4H-Ag (space group P63/mmc) was studied in PBE+SOC (remark: doubtful), where its average Fermi velocity equals 13.59 10⁵ m/s.
Ni3Si (trinickel silicide) (space group Pm-3m, #221) ((001) in-plane biaxial strain of +2%) was studied in AM05, where its average Fermi velocity equals 1.721 10⁵ m/s, its strain energy equals 8.515 meV atom⁻¹ and its direction-averaged in-plane stress σ_ip (positive for tension) equals 6.382 GPa.
Within DFT-PBE, PdCo3 (space group Cmmm) is found to have an average Fermi velocity of 2.719 10⁵ m/s, a spin polarization around the Fermi energy of -77.62 % and a maximum spin magnetic moment on a single atom of 1.791 Bohr magnetons.
Within DFT-PBEsol, TaNbP2 (space group P3m1, #156) is found to have an average Fermi velocity of 2.023 10⁵ m/s.
B2 HfCo (space group Pm-3m, #221) was studied in WC (remark: not the ground state), where its average Fermi velocity equals 3.648 10⁵ m/s.
CdPbBi2 (space group P-4m2) was studied in DFT (LDA), where its average Fermi velocity equals 6.221 10⁵ m/s.
AgBi3 (space group Pm-3m, #221) was studied in DFT-PBE (remark: doubtful), where its average Fermi velocity equals 5.887 10⁵ m/s.
SnPb3 (space group P3m1, #156) (external pressure of 1.5 GPa) was studied in DFT-PBE, where its average Fermi velocity equals 4.484 10⁵ m/s.
WSe3 (tungsten triselenide) (space group Pm-3m, #221) was studied in DFT-PBE (remark: doubtful), where its average Fermi velocity equals 5.441 10⁵ m/s.
NiCoO2 (space group R-3m, #166) was studied in DFT-PBEsol, where its average Fermi velocity equals 2.185 10⁵ m/s.
Within DFT-PBEsol, Mg2CdPb (space group F-43m, #216) (at the lattice parameters of Li2CdPb) (remark: doubtful) is found to have an average Fermi velocity of 8.803 10⁵ m/s.
hcp iridium ((11-20) in-plane biaxial strain of +1.5%) was studied in WC (remark: doubtful), where its average Fermi velocity equals 5.135 10⁵ m/s.
AgAl3 (space group P4/mmm, #123) was studied in DFT-PBEsol (remark: doubtful), where its average Fermi velocity equals 9.425 10⁵ m/s.
InBC (space group P-6m2, #187) was studied in DFT-PBE, where its average Fermi velocity equals 6.983 10⁵ m/s.
PbSnCTe (space group R3m, #160) was studied in revTPSS, where its average Fermi velocity equals 3.211 10⁵ m/s.
AgAuCuIn (space group P3m1, #156) was studied in AM05 (remark: doubtful), where its average Fermi velocity equals 10.51 10⁵ m/s.
Within DFT-r2SCAN, AuCu3-type ThSn3 (space group Pm-3m, #221) (remark: doubtful) is found to have an average Fermi velocity of 5.878 10⁵ m/s.
B2 CuPd (space group Pm-3m, #221) was studied in rSCAN, where its average Fermi velocity equals 4.372 10⁵ m/s.
AuSbSn2 (space group P-3m1, #164) was studied in DFT-PBEsol (remark: doubtful), where its average Fermi velocity equals 10.19 10⁵ m/s.
PtS (platinous sulfide) (space group P63/mmc, #194) was studied in TPSS (remark: doubtful), where its average Fermi velocity equals 4.177 10⁵ m/s.
NiMo (space group P-6m2) (on the lattice of NiFe) was studied in DFT-PBEsol, where its average Fermi velocity equals 6.048 10⁵ m/s and its maximum spin magnetic moment on a single atom equals 0.000 Bohr magnetons.
Within PW91+SOC, CuSiSb2 (space group P4/mmm, #123) (external pressure of 6 GPa) (remark: doubtful) is found to have an average Fermi velocity of 9.718 10⁵ m/s.
Within DFT-PBE, Cu2BiCl (space group R3m, #160) (remark: doubtful) is found to have an average Fermi velocity of 7.559 10⁵ m/s.
LaInN2 (space group P4/mmm, #123) (external pressure of 12 GPa) was studied in DFT-r2SCAN (remark: doubtful), where its average Fermi velocity equals 3.145 10⁵ m/s.
IrPt2 (space group Immm, #71) was studied in WC, where its average Fermi velocity equals 3.532 10⁵ m/s.
Within DFT-PBE, AuCu3-type ScIn3 (remark: doubtful) is found to have an average Fermi velocity of 5.728 10⁵ m/s.
Within DFT-PBEsol, TiS2 (space group P-3m1) (+3% biaxial strain in the (0001) plane, other dimensions held) is found to have an average Fermi velocity of 2.757 10⁵ m/s.
Within WC, B2 AlIr is found to have an average Fermi velocity of 4.063 10⁵ m/s.
Within rev-vdW-DF2, MgAl (space group Fd-3m, #227) is found to have an average Fermi velocity of 10.13 10⁵ m/s.
L12 VPt3 ((111) in-plane biaxial strain of -1%) was studied in WC (remark: doubtful), where its average Fermi velocity equals 2.585 10⁵ m/s.
TeSe3 (space group P4/mmm, #123) (uniaxial [001] strain of +1.6%, laterally clamped) was studied in DFT-PBEsol (remark: doubtful), where its average Fermi velocity equals 12.24 10⁵ m/s and its strain energy equals 2.053 meV atom⁻¹.
Li2CdGe (space group Fm-3m) was studied in DFT (LDA) (remark: doubtful), where its average Fermi velocity equals 8.871 10⁵ m/s.